Calculated properties

PBEsol ΔSCF on r²SCAN+rVV10 geometries predicts that a C atom (in C6H15O3Si; bonded to 3 H and C; one of 3 alike) of reacted Si(OEt)4 (split into C6H15O3Si (on O and Zn) and C2H5O (on Zn)) on bare amorphous InGaZnO4 (coverage 0.86 per nm²) (remark: its lab check passed, but had no case like this; one small patch, and a learned potential made the glass; other products may be lower) has a C 1s binding energy (referenced to the vacuum level of the adsorbate-free surface, calibrated to one measured line) of 290.37 eV.
r²SCAN+rVV10 predicts that a WSe₂ multilayer (N = 4) with the atomic-plane sequence AbA CaC AbA BcB (stacking sequence read from the bottom up, capital letters denote anions) has a vertical distance between the adjacent surface atomic planes of layers 1 and 2, counted from the bottom of 3.282 Å, a vertical distance between the adjacent surface atomic planes of layers 2 and 3, counted from the bottom of 3.277 Å and a vertical distance between the adjacent surface atomic planes of layers 3 and 4, counted from the bottom of 3.281 Å.
HSE06-D3(BJ)//r²SCAN+rVV10 predicts that the reaction [C2H2N3]* + HfCp(NMe2)3 → NMe2* + [C2H2N3]Hf(C5H5)(NMe2)2 (HfCp(NMe2)3 = (cyclopentadienyl)tris(dimethylamido)hafnium) at a full inhibitor layer of 1,2,4-triazole (bound by triazole + OH* → C2H2N3* + H2O; 3.4 per nm²) on amorphous SiO2 with 4.1 OH per nm² (1.45 nm² cell) (remark: not checked against measurements; one patch of a glass that a learned potential made; the by-product is still bonded; the slab has a lower form) has an E_rxn (isolated reactants to intermediate, byproduct retained) of -1.01 eV.
r2SCAN predicts that Si_Co-V_Co pair in CoSi₂ (Fm-3m) (remark: not checked against measurements) has a migration volume ΔVm of 3.3 Å³ and a magnitude of the unstable-mode frequency at the saddle point of 2.6 THz.